Calculated properties

## MgZrSb (space group P4/nmm, tetragonal)
SevenNet-0 (machine-learned potential) results
elastic constant C44: 9.26 GPa
Poisson's ratio (Hill average): 0.386
longitudinal speed of sound in a polycrystal: 3.486 km/s
transverse speed of sound in a polycrystal: 1.504 km/s
elastic Debye temperature: 175.2 K

## Cs₂RuCl₄Br₂ (space group I4/mmm, tetragonal)
MACE-MPA-0 (machine-learned potential) results
elastic constant C44: 4.34 GPa
highest zone-centre vibration of the computed cell: 278.1 cm⁻¹
Poisson's ratio (Hill average): 0.284
longitudinal speed of sound in a polycrystal: 2.001 km/s
transverse speed of sound in a polycrystal: 1.098 km/s
elastic Debye temperature: 111.4 K